Computed values

Crystal  Case  Theory  Remark  Initial-state Bader charge of W (no core hole) [e]  Q_Bader of W (final state, incl. core-hole charge) [e]
W(110) slab with a p(2×1) array of O adatoms in threefold-coordinated hollows (½ monolayer)  surface W atom (bonded to 2 O and 10 W, and to Cl of the adsorbate; 1.1 Å below the adsorbate-free surface's top heavy atom) beside reacted MoO2Cl2 (split into ClMoO2 (on W) and Cl (on W)), coverage 0.88 per nm²  r2SCAN on r2SCAN+rVV10 geometries  other products may be lower  0.76  0.21